Simulation summary

With RPBE on rescaled r²SCAN geometries, we obtain for a free-standing 0.61 nm thick (100) film of Al3Sc (Pm-3m) (3 atomic layers, both faces Al-terminated, with 6 H atoms/nm² adsorbed in an ordered layer on the top face) (remark: not checked against measurements) a [E(slab + n H) − E(slab) − (n/2) E(H₂)]/n without ZPE of -0.04 eV.